* reaction Al(EtCp)Cl2* → Al(EtCp)Cl* + Cl* on Al/Ru-terminated RuAl(110): harmonic transition-state theory on RPBE//rev-vdW-DF2 base-10 logarithm of the reactive sticking coefficient at 300 °C -0.7
* a-Al2O3 (7.2 OH/nm²), surface Al atom (bonded to 4 O, and to N of the adsorbate; 1.8 Å below the adsorbate-free surface's top heavy atom) beside intact adsorbed Hf(NEtMe)4, adsorbate coverage of 0.45 per nm²: PBEsol ΔSCF on r2SCAN+rVV10 geometries (remark: its lab check passed, but had no case like this; one small patch, and a learned potential made the glass; the surface is metastable, as it has a lower form; at best metastable, as a reacted form is lower) Al 2p3/2 core-level shift with respect to the substrate line 0.19 eV
* wurtzite AlN alloyed with Fe at 8.33% of the cation sites, zero stress, single Al44Fe4N48 SQS, monodomain state: hybrid DFT (HSE06) (remark: the same calculation in r2SCAN+rVV10 missed its lab check) d33 piezoelectric coefficient 5.4 pm/V, d31 piezoelectric coefficient -2.2 pm/V, d15 piezoelectric coefficient -2.5 pm/V, thin-film piezoelectric coefficient d33,f along c, substrate-clamped 4.01 pm/V
* Ga-doped polar orthorhombic Hf0.5Zr0.5O2 (Pca2₁) with Ga on 12.5% of cation sites and charge-compensating vacancies on 3.12% of O sites, polar-phase (001) in-plane lattice, ε∥ = -2%, this phase in its lowest-energy epitaxial orientation, single quasirandom Hf14Zr14Ga4O62 supercell: DFT (LDA) (remark: not checked against measurements) smallest pseudocubic lattice constant 4.875 Å, bpc (apc ≤ bpc ≤ cpc) 5.088 Å, longest pseudocubic lattice parameter 5.214 Å
* CH2CCHC adsorbed on the Al-terminated Ni2Al3(10-11) surface: optB88-vdW//rev-vdW-DF2 (remark: the same calculation in rev-vdW-DF2 missed its lab check) formation energy ΔEf with respect to gaseous CH4 and H2 4.09 eV
* Cl transfer to the surface (NiCl2* → NiCl* + Cl*) on the Si-terminated NiSi2(111) slab with a preadsorbed H layer of 7.8 atoms nm⁻², supercell area of 1.15 nm²: optB88-vdW//rev-vdW-DF2 (remark: the same calculation in rev-vdW-DF2 missed its lab check on clean surfaces' barriers; an adsorbed state may be short-lived; the layer rearranges into a higher form than its reference, and a lower one may exist) reverse activation barrier from the separately adsorbed products 0.86 eV
* near-interface N_O plus F in an a-HfO2/a-In2O3 stack, 0.6 angstroms inside the In2O3 (amorphous) from interface 1: hybrid DFT (HSE06) (remark: one site in one model; one charge is only metastable; the glass itself may hold the carrier; includes a wider rearrangement of the stack; its depth differs with its charge; this method missed its lab check) (+2/+1) charge transition level above the a-In2O3 VBM 2.16 eV, (+1/0) charge transition level above the a-In2O3 VBM 2.12 eV, (0/-1) charge transition level above the a-In2O3 VBM 2.40 eV
* a single Nb adatom on monolayer 1T-HfS2: r2SCAN+rVV10 adatom–S bond length (shortest) at the most stable site 2.37 Å, elevation above the unadsorbed surface's outermost atom at the energetically lowest site 0.88 Å, QTAIM (Bader) charge at the minimum-energy site 1.04 e, magnitude of the adatom's Hirshfeld magnetic moment (spin only) at the lowest-energy site 0.58 μ_B
* reaction Cr(C6H6)(g) → Cr(g) + C6H6(g): CCSD(T)//ωB97X-D3(BJ) (remark: not checked against measurements) energy required to break the bond at T = 0 K 0.31 eV
* Ni(CH2CHCH2)Cp adsorbed on Ni/Si-terminated NiSi(010) (axes b < a < c): r2SCAN+rVV10//rev-vdW-DF2 (remark: the same calculation in rev-vdW-DF2 missed its lab check) formation energy relative to gaseous Ni(CH2CHCH2)Cp -3.09 eV
* GeHF2-GeH3 + HO2⁻ reaction (aqueous Ge-Ge oxidation, cluster model of Ge), 3 additional explicit waters, etchant concentration 1 mol L⁻¹, via a stepwise oxidation mechanism, not the lowest route located: ωB97M-V/SMD//B3LYP-D4 (remark: this method missed its lab check; rough, as a constrained structure stands in for a saddle; ωB97M-V's barriers for Ge and SiGe are far above those from measured etch rates) Gibbs free energy barrier at 25 °C (largest rise from the reactants or any preceding minimum) 111.5 kJ mol⁻¹
* monoclinic ZrO2, aluminum–gallium complex (Al_Zr–Ga_Zr), charge 0, atom: O with 1 O at 1.50 Å and 1 Al at 1.86 Å, 1.9 Å from the defect: r2SCAN ΔSCF (remark: such values missed their lab check) O 1s XPS chemical shift vs. the equivalent site in the defect-free crystal 2.08 eV, O 1s XPS chemical shift vs. the mean of all oxygen sites in the defect-free crystal 1.86 eV, initial-state contribution to the O 1s core-level shift relative to the same site in the perfect crystal 1.73 eV, final-state contribution to the O 1s core-level shift relative to the same site in the perfect crystal 0.35 eV
* H–Si(100)(2×1) with one Si–H bond per dimer atom, band of the antisymmetric deformation of CH3 bonded to C (12 modes per cell) at the reacting site after the step Si-H* + Mo(NtBu)2(NMe2)2 → Si-Mo(NtBu)2(NMe2)* + HNMe2, 1.2 nm² surface cell: r2SCAN+rVV10 (remark: not checked against measurements; the product may have lower forms) IR intensity per cell from the dynamic dipole normal to the surface 12 km/mol
* Re_4/AlN(10-10) (clean surface), most stable configuration found, no reaction with the surface: rev-vdW-DF2 (remark: the same calculation in r2SCAN+rVV10 missed its lab check) island binding energy per atom with respect to well-separated adatoms (> 0 if bound) 2.42 eV, adatom detachment energy (one atom, final state an isolated adatom) 3.51 eV, formation energy per atom relative to the bulk metal 2.77 eV, per-atom atomisation energy of the adsorbed cluster into gas-phase atoms, leaving the clean slab 5.32 eV, energy required to break up into separate 2- and 2-atom clusters on the surface 2.56 eV
* HfO2 (Pca21), Al on Hf's site next to N on O's site, charge +1, at a 3-fold site of O, C1 symmetry: DFT (r2SCAN) N–O bond length at the defect 1.427 Å, mean Al–O distance (defect Al to 2 O neighbours) 1.832 Å, total spin magnetic moment 1 μ_B
* SiO2 on InGaZnO4 (both amorphous, model 2), O vacancy with 2 N in place of 2 O beside it (charge 0; 1.3 Å into the amorphous InGaZnO4 from the interface; nearest its centre are Zn at 0.9 Å, N at 1.5 Å and N at 2.1 Å) in a stack: PBEsol on HSE06 geometries (remark: atoms' shifts narrowly missed their lab check; one small model of the interface; includes a wider rearrangement of the stack; atoms move off their sites) initial-state O 1s BE with the defect minus that without it, for one atom 4.0 Å from the defect center 0.69 eV, initial-state O 1s BE with the defect minus that without it, for one atom 4.1 Å from the defect center 0.00 eV, initial-state O 1s BE with the defect minus that without it, for one atom 4.2 Å from the defect center -0.14 eV, initial-state O 1s BE with the defect minus that without it, for one atom 4.4 Å from the defect center 0.36 eV, initial-state O 1s BE with the defect minus that without it, for one atom 4.5 Å from the defect center -0.17 eV, initial-state O 1s BE with the defect minus that without it, for one atom 5.2 Å from the defect center 0.29 eV